Computed values

extra Au atom in organosilicate glass (SiCOH) with one methyl group to each Si, E$_F$ = E$_{CBM}$ − E$_g$/2 | DD-PBE0 on r2SCAN geometries (remark: not checked against measurements; the glass is a bond-switching model; this method may prefer other sites) | energetically favored charge state 1 e
Si-doped anatase TiO$_2$ (I41/amd) with 1.56% of the Ti sites substituted (4.6×10²⁰ cm⁻³), periodic dopants in the neutral charge state, lattice vectors of the r2SCAN-relaxed undoped host, spin-orbit effects omitted | TASK on r2SCAN geometries (remark: not checked against measurements) | E$_V$(doped) − E$_V$(undoped) with the host cores aligned 0.014 eV | fraction of spectral weight preserved at the valence band edge 98 % | silicon character of the valence band edge 0.0 % | ΔE$_C$ on doping (host-core aligned) 0.023 eV | retained spectral weight at the conduction band minimum (CBM) 98 % | CBM weight on Si 0.0 %
reaction of Mo(N(CH$_3$)$_2$)4 with Al(CH$_3$)$_3$ in the gas phase to give Mo(N(CH$_3$)$_2$)3(CH$_3$) and Al(N(CH$_3$)$_2$)(CH$_3$)$_2$ | r2SCAN-D4//ωB97X-D3(BJ) (remark: not checked against measurements; the saddle lies below the separated products) | activation enthalpy at 298 K relative to the separated reactants on the singlet surface 2.1 kJ mol⁻¹
substrate-free HfO$_2$ film with a thickness of 6 cation layers, cut parallel to the (111) plane of the polar Pca21 crystal, c as the polar axis, (1×2) cell, adsorbates: 2 OH⁻ (positive face) and 2 H⁺ (negative face), defects per 90 Å² cell: 2 La_Hf and 1 V_O, dopant site: outermost cation layer at the negative polar face | r2SCAN+rVV10 (remark: this method missed its lab check; includes a lasting rearrangement of the host) | energy of segregation from the slab's innermost layers (negative when energetically favourable) -1.862 eV per La
amorphous gallium zinc oxide with an atomic Ga:Zn ratio of 2:1, Zn atom (neighbours O at 1.95, 1.97, 2.06 and 2.12 Å; nearest metal Ga at 2.84 Å; 3.94 Å from the defect) at an O vacancy (charge +2; the missing O was bonded to 3 Ga; nearest metals Ga at 2.5 Å, Ga at 3.3 Å, Zn at 3.3 Å, Zn at 3.4 Å and Ga at 3.5 Å) | r2SCAN ΔSCF (remark: not checked against measurements; a learned potential made the glass; includes a lasting rearrangement of the glass; without the cell's charged background, about 0.2 eV higher per unit of positive charge) | Zn 2p core-level binding energy shift relative to the Zn average in the defect-free film 0.59 eV
clean InP(110), reaction H2O(g) → OH* + H* (dissociative adsorption; OH goes to the In atom and H to the P atom) at two top atoms that face each other across a trough (bare In and bare P), 1.47 nm² cell | transition-state theory on RPBE//r2SCAN+rVV10 (remark: r2SCAN+rVV10 missed its lab check on barriers) | log10 of the number of barrier crossings per second per free site from the gas at 1 Torr and 400 °C 0.3 | log10 of the number of barrier crossings per second per free site from the gas at 1 Torr and 550 °C 0.8 | log10 of the number of barrier crossings per second per free site from the gas at 1 Torr and 700 °C 1.1 | common logarithm of the rate coefficient in s⁻¹ for reaction from the adsorbed state at T = 400 °C 7.6 | common logarithm of the rate coefficient in s⁻¹ for reaction from the adsorbed state at T = 550 °C 8.6 | common logarithm of the rate coefficient in s⁻¹ for reaction from the adsorbed state at T = 700 °C 9.3
a Ga vacancy near the interface of Al2O3 on In0.5Ga0.5As(110), 9.1 Å into the In0.5Ga0.5As from interface 2, the lower (110) face of In0.5Ga0.5As against Al2O3, at a site bonded to 4 As | hybrid DFT (HSE06) (remark: one site in one model; this method missed its lab check) | isotropic 75As hyperfine parameter at the most spin-polarized atom in charge state -1 142.5 MHz
amorphous indium zinc oxide with an atomic In:Zn ratio of 1:3, H that isn't a hydroxyl's at an O vacancy holding one H (charge 0; with one electron trapped on metals) | HSE06 on r2SCAN geometries (remark: not checked against measurements; a learned potential made the glass; such forms are almost never the stable ones; most sites may ionize in a larger cell; some sites aren't minima in HSE06) | mean ¹H Fermi contact hyperfine coupling across 4 sites 68 MHz | ¹H isotropic hyperfine coupling a$_{iso}$ (lowest of 4 sites) 6.0 MHz | ¹H Fermi contact hyperfine coupling (highest of 4 sites) 151 MHz | 1σ scatter of the ¹H Fermi contact coupling over 4 sites 71 MHz
H transfer from adsorbed SiH$_3$CH$_2$CHCH$_2$ to the Ni/Si-terminated NiSi(010) surface (unit cell with b < a < c) to give SiH$_2$CH$_2$CHCH$_2$* and H* | harmonic transition-state theory on r2SCAN+rVV10//rev-vdW-DF2 (remark: the same calculation in rev-vdW-DF2 missed its lab check on barriers) | decadic logarithm of the forward rate coefficient in s⁻¹ at 200 °C 11.6 | decadic logarithm of the forward rate coefficient in s⁻¹ at 300 °C 11.9 | decadic logarithm of the forward rate coefficient in s⁻¹ at 400 °C 12.1 | log10 of the backward rate constant in site⁻¹ s⁻¹ at 300 °C and unit coverages 8.4 | log10 γ at 300 °C, γ = reaction probability per gas-surface collision 0.0
diamond (C), substitutional Be adjacent to substitutional Si, charge -1, spin 1/2, about C3v symmetry, nucleus: C with 4 C at 1.53 to 1.56 Å, 3.77 Å from the atom with the most spin, mean of 3 alike | hybrid DFT (HSE06) | smallest-magnitude principal value of the ¹³C hyperfine tensor 17.1 MHz | middle principal component of the carbon-13 HFC tensor (ordered by magnitude) 17.3 MHz | principal ¹³C hyperfine coupling constant of largest magnitude 26.0 MHz | core-polarization contribution to the ¹³C isotropic hyperfine coupling constant -1.84 MHz
zincblende ZnS, Cl-on-S substitution adjacent to a H interstitial defect, charge state 0 | DFT (r2SCAN) (remark: such values missed their lab check, which had only other elements) | initial-state chemical shift of the Zn 2p binding energy with respect to the defect-free host, averaged over 2 atoms located 1.9 Å from the center of the defect -0.20 eV | initial-state chemical shift of the Zn 2p binding energy with respect to the defect-free host, averaged over 2 atoms located 3.1 Å from the center of the defect 0.17 eV | initial-state chemical shift of the S 2p binding energy with respect to the defect-free host, averaged over 4 atoms located 3.5 Å from the center of the defect -0.14 eV | initial-state chemical shift of the Zn 2p binding energy with respect to the defect-free host, averaged over 2 atoms located 3.9 Å from the center of the defect -0.11 eV | initial-state chemical shift of the S 2p binding energy with respect to the defect-free host, averaged over 3 atoms located 4.4 Å from the center of the defect 0.04 eV | S 2p E$_B$(defective) − E$_B$(pristine) in the initial-state picture for an atom 4.7 Å from the defect centre -0.03 eV
amorphous In-Ga-Zn oxide (In:Ga:Zn = 3:1:1), O atom (bonded to 4 In; 3.75 Å from the defect) at interstitial H (charge -1; as a hydroxyl; nearest metals Ga at 2.5 Å, In at 2.6 Å, In at 2.6 Å, Ga at 2.6 Å and In at 3.1 Å) | DFT (r2SCAN) (remark: not checked against measurements; a learned potential made the glass; metals trap two of the electrons, and in HSE06 such forms are almost never as stable as charge +1; without the cell's charged background, about 0.2 eV higher per unit of positive charge; with the core hole its sign may differ) | initial-state ΔBE(O 1s) vs. the O mean in the defect-free film -0.08 eV | initial-state O 1s core-level binding energy shift relative to the same atom in the defect-free structure -0.05 eV
clean In$_{0.5}$Ga$_{0.5}$As(110) surface, etch step *InCl + HCl(g) → *InCl-Cl + H (on 1 As) (HCl splitting its H-Cl bond; once the site has reacted with 1 HCl), 1.46 nm² slab model | r2SCAN+rVV10 (remark: not checked against measurements; other bonds change too; the alloy is an ordered stand-in; the product isn't quite the equation's) | ΔE$_{rxn}$ from isolated reactants to product -1.06 eV
HF$_2$⁻-induced splitting of Ga(OH)$_2$(H$_2$O)-NHGa(OH)$_2$(H$_2$O) (GaN model cluster) at its Ga–N bond under aqueous conditions, plus 3 explicit H2O, etchant conc. 1 M, route beginning with attachment of the incoming group to the metal | ωB97M-V/SMD//B3LYP-D4 (remark: this method missed its lab check; the change with temperature is unreliable; the metal has fewer neighbors than in many solids, so may react far more easily than its film; the metal may hold too few waters; ωB97M-V's barriers on metals are below measured ones; forms with a further bridge, which can be much lower, were left out) | log10 k (Eyring, per bond, k in s⁻¹, 80 °C, 1 M etchant) 4.3
C diffusion into the Al-terminated γ-TiAl(110) surface, indices of the four-atom cell, 1.5 C atoms/nm², from its most stable site up to 2.15 Å deep to that 2.15 to 5 Å deep | BEEF-vdW on rescaled rev-vdW-DF2 geometries (remark: not checked against measurements; a whole plane shifted sideways, so it may depend on the slab's size) | overall barrier height excluding zero-point energy 2.48 eV
Si in Fd-3m, Pd interstitial at the 90° Shockley partial dislocation, Burgers vector 1/6⟨112⟩, line along ⟨110⟩, glide plane (111), core structure: glide set, with the single-period reconstruction, one defect per 15.4 Å of line | dielectric-dependent r2SCAN hybrid on r2SCAN geometries (remark: the same calculation in r2SCAN missed its lab check; the clean core has a lower form, which was corrected for) | E$_b$ to the dislocation (q = 0, E$_b$ > 0 attractive) 0.86 eV